| Crystal | Space group | Theory | Remark | Result |
|---|---|---|---|---|
| Pd5Ge | C2/m | r2SCAN meta-GGA | - | average Bader charge of Pd -0.12 e; average Bader charge of Ge 0.61 e |
| Lu2BiO2 | I4/mmm | r2SCAN meta-GGA | metallic, and in good metals electrons carry most of the heat | bulk modulus divided by modulus of rigidity 2.18; longitudinal sound velocity 3.55 km s⁻¹; transverse acoustic velocity 1.90 km s⁻¹; mean sound velocity vm 2.12 km s⁻¹; Debye temperature θD 236 K; minimum lattice contribution to the thermal conductivity 0.57 W m⁻¹ K⁻¹ |
| C9H16DyNaO9 | P-1 | HSE06 hybrid DFT | 4f levels left out | computed electronic band gap 6.52 eV |
| Ca3AgAu4 | P4/mmm | r2SCAN meta-GGA | - | number of electrons in occupied 4d states per Ag atom 9.9; normalized first moment of the occupied Ag 4d projected density of states about EF -4.56 eV; number of electrons in occupied 5d states per Au atom 9.8; normalized first moment of the occupied Au 5d projected density of states about EF -4.65 eV |